Relaxed structures from a DFT study of N on Te's site at the Cd core of the 30° Shockley partial in CdTe (F-43m)

They can include metastable forms and reference structures, such as a clean host or a free molecule. Learned potentials proposed many of the starting structures, and made any amorphous part.

The defect in the dipole's cell (Cd288NTe287, net moment 1 μB), relaxed in r2SCAN:
576
Lattice="24.8616 -22.7179 1.0841 23.4425 22.7179 -1.3517 0 0 18.5481" pbc="T T T"
Cd 33.177 11.842 -0.656
Cd 17.081 11.781 -0.556
Te 17.113 14.64 -0.55
Te 27.886 7.072 -0.455
Cd 22.491 8 -0.453
Cd 30.551 8.027 -0.528
Te 22.475 10.846 -0.489
Te 30.518 10.859 -0.548
Cd 25.155 11.794 -0.487
Te 25.169 14.637 -0.457
Cd 19.805 15.568 -0.468
Cd 27.849 15.596 -0.497
Te 19.868 18.418 -0.376
Te 27.895 18.435 -0.407
Cd 22.562 19.375 -0.358
Cd 27.973 4.235 -0.346
Cd 25.527 0.464 -0.158
Te 30.96 -0.501 -0.099
Cd 31.082 -3.338 0.109
Te 17.761 -8.052 0.346
Cd 36.558 -6.955 0.347
Te 36.54 -4.066 0.254
Cd 15.029 -3.275 0.336
Cd 33.66 0.268 0.363
Cd 12.409 -7.109 0.612
Cd 39.277 -3.303 0.625
Te 9.732 -8.055 0.743
Te 12.389 -4.303 0.692
Cd 7.13 -3.299 0.867
Te 47.568 -0.496 0.878
Cd 44.908 0.461 0.942
Te 7.24 -0.459 1.021
Te 39.31 -0.442 0.979
Cd 4.593 0.506 1.106
Te 4.874 3.336 1.335
Cd 7.59 4.27 1.355
Cd 39.846 4.275 1.365
Te 7.656 7.12 1.443
Te 39.89 7.098 1.425
Cd 10.368 8.017 1.546
Te 13.125 3.2 1.623
Cd 34.534 8.098 1.637
Cd 13.06 11.85 1.628
Cd 36.696 0.467 1.706
Te 37.194 3.271 1.683
Te 15.759 7.066 1.724
Te 34.53 10.914 1.652
Cd 15.781 4.207 1.775
Cd 31.992 4.24 1.845
Te 31.903 7.071 1.781
Cd 18.446 7.995 1.814
Te 18.44 10.849 1.768
Te 26.502 10.857 1.832
Cd 21.125 11.785 1.827
Cd 29.178 11.807 1.778
Te 29.179 14.644 1.815
Te 21.261 3.302 1.926
Te 23.858 7.075 1.872
Cd 26.533 8.018 1.86
Te 21.15 14.634 1.85
Cd 23.834 15.583 1.866
Cd 26.578 19.398 1.921
Cd 13.643 0.353 2.047
Te 29.331 3.272 1.962
Cd 23.936 4.234 1.963
Te 23.894 18.427 1.953
N 34.814 -0.452 2.111
Cd 21.499 0.473 2.147
Te 18.843 -0.483 2.198
Te 26.868 -0.494 2.174
Cd 29.533 0.43 2.174
Cd 35.023 -2.638 2.255
Te 24.374 -4.261 2.367
Te 32.563 -4.151 2.407
Cd 19.005 -3.308 2.431
Cd 27.05 -3.326 2.357
Te 21.711 -19.425 2.537
Cd 24.392 -18.443 2.456
Te 24.475 -15.604 2.536
Cd 27.16 -14.64 2.506
Te 27.194 -11.796 2.521
Cd 29.88 -10.835 2.535
Te 21.776 -8.041 2.536
Te 29.895 -7.984 2.482
Cd 24.45 -7.096 2.475
Cd 32.587 -7.018 2.535
Cd 19.125 -14.662 2.636
Te 35.244 -11.836 2.61
Cd 21.804 -10.875 2.569
Te 37.929 -7.996 2.639
Te 16.366 -4.294 2.618
Te 19.129 -11.833 2.672
Cd 16.418 -7.112 2.671
Cd 40.629 -7.106 2.841
Cd 13.768 -10.88 2.853
Te 13.753 -8.062 2.91
Te 40.671 -4.25 2.927
Cd 11.112 -3.291 3.037
Cd 43.381 -3.35 3.023
Cd 8.407 -7.098 3.071
Te 8.436 -4.271 3.167
Te 43.509 -0.498 3.228
Cd 40.855 0.497 3.226
Te 11.183 -0.475 3.264
Cd 8.568 0.551 3.328
Te 3.275 -0.475 3.424
Cd 0.614 0.479 3.469
Te 41.166 3.298 3.657
Te 8.95 3.356 3.679
Cd 38.578 8.087 3.748
Cd 33.746 0.291 3.883
Cd 11.715 4.22 3.861
Cd 35.843 4.373 3.931
Te 11.699 7.078 3.889
Te 35.898 7.174 3.942
Cd 14.396 7.998 4.037
Te 14.399 10.868 3.958
Cd 33.179 11.846 3.98
Te 33.326 3.164 4.124
Te 17.213 3.299 4.131
Te 19.816 7.08 4.147
Cd 30.558 8.019 4.104
Te 30.522 10.854 4.09
Cd 17.087 11.794 4.08
Te 17.111 14.651 4.079
Cd 27.851 15.601 4.141
Cd 19.89 4.236 4.236
Te 27.889 7.074 4.178
Cd 22.499 8.011 4.188
Te 22.477 10.855 4.15
Cd 25.158 11.8 4.153
Te 25.171 14.642 4.182
Cd 19.804 15.573 4.168
Te 27.898 18.44 4.229
Te 25.307 3.295 4.291
Cd 27.974 4.237 4.255
Te 19.868 18.424 4.251
Cd 22.563 19.379 4.277
Te 31.015 -0.47 4.437
Te 14.917 -0.503 4.532
Te 22.858 -0.478 4.48
Cd 17.545 0.494 4.533
Cd 25.523 0.465 4.483
Cd 28.406 -18.435 4.744
Te 28.434 -4.248 4.681
Te 36.547 -4.051 4.655
Cd 23.022 -3.31 4.679
Cd 31.108 -3.3 4.692
Te 25.713 -19.403 4.767
Te 28.494 -15.592 4.82
Cd 31.191 -14.649 4.849
Cd 25.834 -10.866 4.836
Te 25.816 -8.027 4.793
Cd 28.498 -7.089 4.789
Te 20.36 -4.259 4.751
Cd 20.399 -18.445 4.855
Te 20.46 -15.614 4.942
Cd 23.139 -14.652 4.856
Te 23.153 -11.815 4.882
Te 31.223 -11.797 4.853
Cd 33.918 -10.862 4.926
Te 33.932 -7.996 4.855
Cd 20.43 -7.089 4.856
Cd 36.582 -6.917 4.9
Cd 15.027 -3.297 4.935
Cd 17.796 -10.874 4.997
Te 17.767 -8.051 4.985
Te 15.12 -11.812 5.159
Cd 12.416 -7.115 5.245
Cd 39.236 -3.381 5.246
Te 12.398 -4.3 5.336
Te 9.735 -8.05 5.38
Cd 7.135 -3.296 5.498
Te 47.558 -0.492 5.503
Cd 44.894 0.466 5.546
Te 39.584 -0.505 5.603
Te 7.274 -0.457 5.656
Cd 12.475 0.353 5.747
Cd 4.621 0.502 5.75
Te 4.885 3.335 5.973
Cd 7.605 4.265 6.009
Cd 39.933 4.365 5.983
Te 7.661 7.115 6.088
Te 39.928 7.174 6.059
Cd 37.209 0.757 6.22
Te 13.028 3.191 6.174
Cd 10.378 7.996 6.229
Te 37.238 3.517 6.281
Cd 34.536 8.094 6.266
Te 34.532 10.912 6.286
Cd 13.051 11.863 6.252
Cd 15.744 4.106 6.42
Cd 31.998 4.185 6.428
Te 15.733 6.997 6.363
Te 31.918 7.032 6.4
Te 18.427 10.829 6.404
Cd 29.181 11.805 6.414
Te 23.864 7.079 6.511
Cd 18.41 7.968 6.454
Cd 26.539 8.017 6.497
Te 26.505 10.856 6.47
Cd 21.112 11.774 6.466
Te 21.143 14.626 6.486
Te 29.177 14.641 6.452
Cd 23.828 15.579 6.503
Te 34.807 -0.494 6.631
Te 21.275 3.304 6.57
Te 29.331 3.282 6.581
Cd 23.949 4.239 6.602
Te 23.889 18.424 6.589
Cd 26.575 19.393 6.558
Cd 29.606 0.457 6.735
Te 26.924 -0.48 6.79
Cd 21.524 0.475 6.796
Te 18.874 -0.478 6.855
Te 24.388 -4.247 7.002
Te 32.516 -4.235 7.03
Cd 27.064 -3.314 6.988
Cd 35.23 -3.318 7.03
Cd 24.385 -18.447 7.088
Cd 27.151 -14.652 7.138
Te 29.858 -8.023 7.114
Cd 24.463 -7.083 7.109
Cd 18.993 -3.311 7.059
Te 21.702 -19.423 7.163
Te 24.466 -15.609 7.168
Te 27.178 -11.81 7.155
Cd 21.824 -10.854 7.206
Cd 29.865 -10.869 7.166
Te 21.787 -8.023 7.174
Te 37.916 -7.984 7.236
Cd 32.541 -7.082 7.156
Cd 19.169 -14.623 7.272
Te 19.148 -11.801 7.31
Te 35.244 -11.85 7.255
Cd 16.418 -7.093 7.302
Te 16.354 -4.28 7.254
Cd 13.769 -10.874 7.487
Te 13.755 -8.056 7.55
Cd 40.622 -7.129 7.48
Te 40.676 -4.267 7.548
Cd 8.404 -7.1 7.71
Cd 43.389 -3.358 7.655
Cd 11.088 -3.265 7.657
Te 8.425 -4.275 7.806
Te 43.59 -0.511 7.885
Cd 40.975 0.521 7.907
Te 3.266 -0.479 8.048
Cd 8.639 0.455 7.993
Te 11.258 -0.512 8.071
Cd 0.605 0.479 8.094
Te 8.938 3.294 8.329
Te 41.179 3.325 8.291
Cd 38.588 8.108 8.389
Cd 11.71 4.065 8.524
Te 11.707 6.973 8.541
Cd 35.866 4.408 8.618
Te 35.903 7.207 8.588
Te 14.385 10.857 8.581
Cd 33.181 11.84 8.615
Cd 14.374 7.985 8.656
Cd 30.572 8.003 8.72
Te 30.528 10.84 8.72
Cd 17.076 11.779 8.714
Te 17.107 14.638 8.717
Te 17.19 3.256 8.775
Te 33.299 3.297 8.816
Te 19.809 7.066 8.779
Te 27.899 7.07 8.813
Cd 22.492 8.002 8.824
Te 22.473 10.848 8.787
Cd 25.154 11.795 8.789
Te 25.166 14.638 8.819
Cd 19.801 15.566 8.804
Cd 27.848 15.594 8.78
Te 25.321 3.292 8.926
Cd 19.86 4.216 8.865
Cd 27.986 4.236 8.899
Te 19.865 18.417 8.891
Te 27.891 18.434 8.869
Cd 22.561 19.373 8.915
Te 14.826 -0.562 8.996
Cd 33.518 0.479 9.01
Te 22.888 -0.474 9.12
Te 30.889 -0.512 9.111
Cd 25.558 0.462 9.101
Cd 17.434 0.412 9.154
Te 28.43 -4.26 9.316
Cd 31.121 -3.352 9.335
Cd 23.025 -3.308 9.314
Te 25.705 -19.405 9.401
Cd 28.399 -18.442 9.374
Te 25.81 -8.031 9.431
Cd 28.492 -7.101 9.427
Te 20.36 -4.247 9.384
Te 36.608 -4.178 9.431
Cd 20.42 -18.439 9.495
Te 28.483 -15.599 9.454
Cd 23.151 -14.651 9.496
Cd 31.176 -14.655 9.483
Te 23.156 -11.815 9.521
Te 31.21 -11.807 9.49
Cd 25.836 -10.87 9.475
Te 33.91 -8.017 9.489
Cd 20.433 -7.077 9.493
Te 20.471 -15.608 9.582
Cd 17.802 -10.859 9.634
Cd 33.904 -10.875 9.558
Te 17.768 -8.036 9.618
Cd 36.595 -7.058 9.567
Cd 15.031 -3.271 9.609
Te 15.124 -11.793 9.797
Cd 12.411 -7.108 9.884
Cd 39.316 -3.379 9.879
Te 9.734 -8.057 10.016
Te 12.392 -4.302 9.965
Cd 7.127 -3.3 10.143
Te 39.592 -0.503 10.221
Te 47.59 -0.499 10.153
Cd 44.938 0.468 10.215
Te 7.233 -0.46 10.295
Cd 4.585 0.502 10.381
Te 4.867 3.332 10.61
Cd 7.584 4.263 10.629
Cd 39.944 4.37 10.628
Te 7.651 7.112 10.717
Te 39.926 7.176 10.699
Cd 10.363 8.005 10.819
Cd 37.22 0.751 10.855
Te 13.124 3.202 10.896
Te 37.247 3.509 10.937
Cd 34.543 8.11 10.921
Te 34.533 10.925 10.93
Cd 13.061 11.818 10.902
Cd 15.778 4.212 11.048
Te 15.753 7.073 10.999
Te 18.432 10.853 11.043
Cd 29.188 11.794 11.047
Cd 31.963 4.255 11.143
Te 23.866 7.073 11.145
Te 31.91 7.083 11.06
Cd 18.441 7.997 11.088
Cd 26.543 8.013 11.132
Te 26.508 10.852 11.104
Cd 21.119 11.786 11.102
Te 21.142 14.635 11.127
Te 29.182 14.633 11.086
Cd 23.828 15.582 11.141
Te 21.272 3.304 11.199
Te 29.323 3.281 11.236
Cd 23.95 4.231 11.234
Te 23.886 18.427 11.232
Cd 26.572 19.396 11.197
Cd 13.641 0.354 11.314
Te 26.889 -0.49 11.447
Te 34.834 -0.484 11.442
Cd 21.517 0.475 11.421
Cd 29.553 0.455 11.43
Te 18.858 -0.477 11.473
Te 24.384 -4.252 11.639
Cd 27.062 -3.325 11.624
Cd 24.393 -18.448 11.731
Cd 24.457 -7.087 11.747
Te 32.491 -4.258 11.689
Cd 19.009 -3.303 11.705
Cd 35.179 -3.341 11.719
Te 21.709 -19.42 11.809
Te 24.47 -15.611 11.811
Cd 27.155 -14.657 11.78
Te 27.176 -11.814 11.795
Cd 21.822 -10.857 11.843
Cd 29.862 -10.877 11.808
Te 21.783 -8.026 11.81
Te 29.851 -8.031 11.755
Cd 32.541 -7.113 11.804
Cd 19.171 -14.623 11.909
Te 19.146 -11.802 11.946
Te 35.238 -11.85 11.884
Te 37.929 -8.029 11.913
Cd 16.422 -7.106 11.946
Te 16.37 -4.288 11.892
Cd 13.773 -10.871 12.131
Cd 40.629 -7.142 12.122
Te 13.756 -8.054 12.186
Te 40.684 -4.279 12.205
Cd 8.408 -7.102 12.346
Cd 43.396 -3.365 12.302
Cd 11.113 -3.292 12.31
Te 8.437 -4.274 12.441
Te 11.182 -0.475 12.535
Te 43.584 -0.516 12.524
Cd 8.566 0.549 12.601
Cd 40.967 0.513 12.554
Te 3.272 -0.477 12.705
Cd 0.61 0.475 12.759
Te 41.174 3.317 12.935
Te 8.949 3.354 12.953
Cd 38.587 8.1 13.037
Cd 11.713 4.219 13.134
Te 11.696 7.077 13.165
Te 35.903 7.195 13.232
Cd 35.865 4.394 13.287
Cd 14.392 8 13.317
Te 14.389 10.872 13.25
Cd 33.183 11.842 13.264
Te 17.214 3.302 13.401
Te 19.816 7.081 13.418
Cd 30.565 8.013 13.396
Te 30.526 10.849 13.368
Te 22.477 10.854 13.421
Cd 17.081 11.787 13.361
Cd 25.158 11.797 13.423
Te 17.104 14.646 13.371
Cd 19.8 15.568 13.45
Cd 27.852 15.597 13.409
Te 33.293 3.296 13.487
Cd 19.892 4.237 13.506
Te 27.895 7.071 13.456
Cd 22.5 8.009 13.457
Te 25.171 14.639 13.453
Te 19.86 18.419 13.544
Te 27.898 18.437 13.501
Te 25.315 3.291 13.568
Cd 27.98 4.236 13.556
Cd 22.557 19.375 13.559
Te 14.919 -0.502 13.8
Te 22.876 -0.475 13.756
Te 30.892 -0.512 13.776
Cd 17.546 0.496 13.803
Cd 25.547 0.461 13.766
Cd 33.518 0.491 13.839
Te 25.706 -19.407 14.048
Cd 28.4 -18.444 14.021
Te 20.363 -4.256 14.025
Te 28.422 -4.261 13.957
Cd 31.11 -3.352 14.008
Cd 23.025 -3.308 13.951
Cd 20.416 -18.443 14.14
Te 28.487 -15.602 14.097
Cd 23.146 -14.653 14.134
Cd 31.185 -14.667 14.127
Te 31.21 -11.817 14.13
Cd 25.831 -10.872 14.114
Te 25.805 -8.033 14.07
Te 33.907 -8.036 14.136
Cd 20.434 -7.085 14.132
Cd 28.486 -7.102 14.068
Te 36.601 -4.19 14.083
Te 20.466 -15.612 14.221
Te 23.151 -11.817 14.159
Cd 33.908 -10.899 14.206
Cd 36.586 -7.067 14.222
Cd 15.028 -3.296 14.209
Cd 17.801 -10.867 14.275
Te 17.77 -8.045 14.261
Te 15.123 -11.801 14.439
Cd 12.418 -7.116 14.522
Cd 39.307 -3.38 14.529
Te 12.4 -4.301 14.609
Te 9.737 -8.053 14.656
Cd 7.135 -3.297 14.77
Te 47.555 -0.496 14.799
Te 7.276 -0.458 14.932
Te 39.567 -0.508 14.855
Cd 44.891 0.46 14.88
Cd 12.477 0.355 15.015
Cd 4.623 0.5 15.028
Te 4.885 3.333 15.249
Cd 7.606 4.263 15.285
Cd 39.926 4.347 15.279
Te 39.923 7.157 15.341
Te 13.028 3.192 15.447
Te 7.66 7.113 15.368
Cd 37.198 0.735 15.537
Cd 10.377 7.993 15.509
Te 37.233 3.497 15.603
Te 15.732 6.998 15.638
Cd 34.54 8.084 15.574
Te 34.533 10.903 15.571
Cd 13.048 11.863 15.557
Cd 15.744 4.106 15.691
Te 31.91 7.051 15.715
Cd 18.41 7.966 15.727
Te 18.428 10.827 15.681
Te 26.503 10.855 15.74
Cd 21.113 11.771 15.739
Cd 29.178 11.808 15.686
Te 29.177 14.643 15.723
Te 21.273 3.302 15.841
Te 23.862 7.076 15.782
Cd 26.537 8.016 15.772
Te 21.146 14.622 15.762
Cd 23.83 15.576 15.776
Cd 26.577 19.391 15.831
Te 29.326 3.282 15.887
Cd 23.946 4.237 15.875
Cd 31.988 4.213 15.854
Te 23.892 18.421 15.866
Te 18.871 -0.481 16.125
Te 26.915 -0.481 16.098
Cd 21.521 0.473 16.064
Cd 29.593 0.462 16.113
Te 34.833 -0.468 16.239
Te 24.38 -4.252 16.277
Te 32.496 -4.243 16.34
Cd 18.992 -3.314 16.333
Cd 27.053 -3.317 16.263
Cd 24.382 -18.451 16.371
Te 24.462 -15.613 16.449
Cd 27.148 -14.656 16.416
Te 27.173 -11.814 16.433
Cd 29.86 -10.875 16.443
Te 29.849 -8.03 16.392
Cd 24.459 -7.088 16.389
Cd 32.532 -7.09 16.436
Cd 35.2 -3.316 16.375
Te 21.698 -19.428 16.455
Te 35.242 -11.853 16.54
Cd 21.82 -10.86 16.483
Te 21.783 -8.029 16.452
Te 16.352 -4.281 16.528
Cd 19.164 -14.631 16.55
Te 19.144 -11.809 16.587
Te 37.905 -7.98 16.592
Cd 16.416 -7.095 16.579
Cd 13.768 -10.877 16.771
Te 13.754 -8.059 16.827
Cd 40.618 -7.126 16.771
Te 40.659 -4.264 16.866
Cd 43.376 -3.358 16.948
Cd 11.09 -3.267 16.93
Cd 8.404 -7.1 16.984
Te 8.426 -4.274 17.079
Te 43.51 -0.508 17.183
Te 3.268 -0.48 17.326
Te 11.263 -0.513 17.34
Cd 8.643 0.457 17.268
Cd 40.859 0.479 17.253
Cd 0.61 0.478 17.382
Te 8.942 3.295 17.604
Te 41.157 3.289 17.585
Cd 38.566 8.072 17.675
Cd 11.714 4.065 17.799
Te 11.71 6.973 17.819
Te 35.893 7.135 17.877
Cd 14.377 7.983 17.935
Te 14.391 10.855 17.872
Te 17.188 3.254 18.046
Cd 35.814 4.324 17.983
Te 33.298 3.116 18.145
Cd 19.858 4.213 18.136
Te 19.809 7.062 18.051
Te 25.307 3.294 18.205
Te 14.819 -0.564 18.273
Te 22.865 -0.482 18.397
Cd 17.43 0.41 18.422
Cd 28.403 -18.438 18.65
Te 28.408 -4.264 18.592
Cd 23.017 -3.315 18.591
Te 25.71 -19.405 18.68
Te 28.486 -15.594 18.731
Te 25.81 -8.035 18.71
Cd 28.493 -7.103 18.711
Te 20.352 -4.257 18.659
Cd 20.396 -18.454 18.784
Cd 23.137 -14.659 18.775
Cd 31.178 -14.645 18.76
Te 23.15 -11.823 18.798
Te 31.213 -11.795 18.768
Cd 25.831 -10.874 18.754
Cd 33.906 -10.858 18.839
Te 33.908 -7.996 18.769
Cd 20.425 -7.087 18.771
Te 20.457 -15.622 18.862
Cd 17.789 -10.876 18.912
Te 15.115 -11.825 19.074
